Simulation summary

| Compound | Symmetry | System | Theory | Remark | Result |
|---|---|---|---|---|---|
| β-N4Si3 | - | vacancy-silicon pair (Va_N–Si_N), on the N site with 3 Si neighbours at a mean 1.73 Å and the N site with 3 Si neighbours at a mean 1.74 Å, net spin 0 μB at charge +2 and 1 μB at charge +1, in a metastable form at charge +2 | DFT-HSE06 | from an extrapolated curve; such barriers missed their lab check, and real ones can be far lower | classical electron capture barrier at charge +2 from the configuration coordinate diagram 2.21 eV |
| 4H-CSi | - | interstitial silicon (Si_i), net spin 0 μB at charge +4 and 1 μB at charge +3, in a metastable form at charge +4 | DFT-HSE06 | one charge is never the lowest (negative U); an unsure charge correction; such barriers missed their lab check, and real ones can be far lower | classical h⁺ capture barrier (CCD curve crossing, q_initial = +3) 0.07 eV; nonradiative hole capture barrier in the Marcus approximation, charge state +3 before capture 0.07 eV |
| hexagonal GaN | - | gold substitutional on gallium (Au_Ga), net spin 1 μB at charge -1 and 0 μB at charge -2 | HISS | such barriers missed their lab check, and real ones can be far lower | classical electron capture barrier at charge -1 from the configuration coordinate diagram 0.36 eV; Marcus activation energy for electron capture by the defect in charge state -1 0.31 eV; nonradiative hole capture barrier in the Marcus approximation, charge state -2 before capture 1.65 eV |
| monoclinic HfO2 | P21/c, No. 14 | hydrogen-scandium pair (H_i–Sc_Hf), net spin 1 μB at charge +1 and 0 μB at charge 0 | DFT-HSE06 | the host also self-traps holes; from an extrapolated curve; such barriers missed their lab check, and real ones can be far lower | classical h⁺ capture barrier (CCD curve crossing, q_initial = 0) 0.12 eV; nonradiative hole capture barrier in the Marcus approximation, charge state 0 before capture 0.14 eV |
| monoclinic O2Zr | - | ruthenium substitutional on zirconium (Ru_Zr), net spin 3 μB at charge +1 and 2 μB at charge 0 | DFT-r2SCAN | the host also self-traps holes; such barriers missed their lab check, and real ones can be far lower | classical h⁺ capture barrier (CCD curve crossing, q_initial = 0) 0.26 eV; nonradiative hole capture barrier in the Marcus approximation, charge state 0 before capture 0.21 eV |
| GaInO4Zn | P2/m, No. 10 | selenium substitutional on oxygen (Se_O), with its cations ordered, on the O site with 1 Ga + 3 In neighbours at a mean 2.15 Å, net spin 1 μB at charge +1 and 0 μB at charge 0, in a metastable form at charge +1 | DFT-HSE06 | one charge is never the lowest (negative U); the carrier changes its orbital on the way; such barriers missed their lab check, and real ones can be far lower | classical electron capture barrier at charge +1 from the configuration coordinate diagram 0.30 eV; Marcus activation energy for electron capture by the defect in charge state +1 0.54 eV; nonradiative hole capture barrier in the Marcus approximation, charge state 0 before capture 0.00 eV |
| β-Ga2O3 | C2/m, No. 12 | vacant gallium site (Va_Ga), on the Ga site with 4 O neighbours at a mean 1.84 Å, net spin 2 μB at charge -1 and 1 μB at charge -2, in a metastable form at charge -2 | DFT-HSE06 | one charge is never the lowest (negative U); the carrier changes its orbital on the way; the host also self-traps holes; from an extrapolated curve; such barriers missed their lab check, and real ones can be far lower | classical h⁺ capture barrier (CCD curve crossing, q_initial = -2) 0.24 eV |
| Si-I | - | vacancy-arsenic pair (Va_Si–As_Si), net spin 1 μB at charge 0 and 0 μB at charge -1 | HISS | the spin is unsure; such barriers missed their lab check, and real ones can be far lower | classical electron capture barrier at charge 0 from the configuration coordinate diagram 0.00 eV; Marcus activation energy for electron capture by the defect in charge state 0 0.00 eV |
| diamond-cubic Ge | Fd-3m, No. 227 | hydrogen-tin pair (H_i–Sn_Ge), net spin 1 μB at charge 0 and 0 μB at charge -1 | DFT-HSE06 | one charge is never the lowest (negative U); from an extrapolated curve; such barriers missed their lab check, and real ones can be far lower | classical h⁺ capture barrier (CCD curve crossing, q_initial = -1) 0.06 eV |
| α-quartz SiO2 | P3221 | interstitial C, net spin 0 μB at charge 0 and 1 μB at charge -1 | DD-r2SCAN | one vibration describes it poorly; such barriers missed their lab check, and real ones can be far lower | classical electron capture barrier at charge 0 from the configuration coordinate diagram 0.77 eV; Marcus activation energy for electron capture by the defect in charge state 0 0.15 eV |
| wurtzite AlN | P63mc, No. 186 | vacancy-yttrium pair (Va_Al–Y_Al), net spin 2 μB at charge -1 and 1 μB at charge -2, in a metastable form at charge -1 | DFT-HSE06 | from an extrapolated curve; such barriers missed their lab check, and real ones can be far lower | classical electron capture barrier at charge -1 from the configuration coordinate diagram 2.23 eV |
| cubic In2O3 | - | molybdenum substitutional on indium (Mo_In), on the In site with 6 O neighbours at a mean 2.19 Å, net spin 1 μB at charge +2 and 2 μB at charge +1, in a metastable form at charge +2 | DFT-HSE06 | such barriers missed their lab check, and real ones can be far lower | classical electron capture barrier at charge +2 from the configuration coordinate diagram 0.05 eV; Marcus activation energy for electron capture by the defect in charge state +2 0.05 eV |